Simulation summary

HSE06+D3 run on C5H5NO in P41212, at 2 GPa finished: calculated smallest direct gap = 4.316 eV, hole mass (harmonic mean over directions) = 2.997 m_e
HSE06+D3(BJ) run on monoclinic C18H8N4O2 in #12 finished: calculated smallest direct gap = 2.874 eV